amorphous SiO₂ film surface with an areal OH density of 4.1/nm², reaction Ru(chd)(CO)3 → Ru(chd)(CO)2* + CO (Ru(chd)(CO)3 = tricarbonyl(1,3-cyclohexadiene)ruthenium), 1.45 nm² supercell / r²SCAN+rVV10 (remark: one patch of a glass that a learned potential made; the slab has a lower form) / Ru-O distance in the product between the atoms that were meant to bond: 2.40 Å